Calculations on F₂ adsorbed on the α-cristobalite SiO₂ (101) surface (4.9 single silanols nm⁻²) (molecular adsorption, coverage 0.61 nm⁻²) with RPBE-D3//r2SCAN+rVV10 (remark: the same calculation in r2SCAN+rVV10 missed its lab check; at best metastable, as a reacted form is lower in r2SCAN+rVV10) yield a ΔE_ads (negative means binding) of -0.09 eV.

With RPBE-D3//r2SCAN+rVV10, we obtain for pyrrole adsorbed on bare α-Al2O3(0001) (molecular adsorption, coverage 0.73 nm⁻²) a ΔE_ads (negative means binding) of -1.24 eV.

Calculations on SiI(CH₃)₃ on the (110) surface of molybdenum with RPBE//rev-vdW-DF2 (remark: the same calculation in rev-vdW-DF2 missed its lab check) yield a binding energy to the surface (negative if bound) of -0.12 eV and a formation energy referenced to gas-phase CH₄, SiH₄, HI and H₂ of 0.08 eV.

With HSE06-D3//r2SCAN+rVV10, we obtain for SiMe3(NHSiMe3) adsorbed on Si(100)-(2×1), with one Cl on each dimer atom (molecular adsorption, coverage 0.85 nm⁻²) (remark: not checked against measurements) a ΔE_ads (negative means binding) of -0.56 eV.

Calculations on N₂ adsorbed on chlorinated m-HfO₂(1̄11) (2.3 nm⁻² terminal Cl, 6.9 nm⁻² bridging Cl) (molecular adsorption, coverage 0.76 nm⁻²) with RPBE-D3//r2SCAN+rVV10 (remark: not checked against measurements) yield a ΔE_ads (negative means binding) of -0.13 eV.